Within DD-RSH-CAM, the Pt_Al defect in YAl3N4 (Cm, #8) (ordered compound, not a random alloy, Wyckoff site 2a, 4 × N at d_avg = 1.95 Å) is found to have a closest platinum–nitrogen distance, charge state -1 of 1.98 Å, an off-center distance of the Pt dopant, charge state -1 of 0.61 Å, a closest platinum–nitrogen distance, charge state -2 of 2.10 Å, an off-center distance of the Pt dopant, charge state -2 of 0.69 Å, a closest platinum–nitrogen distance, charge state -3 of 2.06 Å and an off-center distance of the Pt dopant, charge state -3 of 0.87 Å.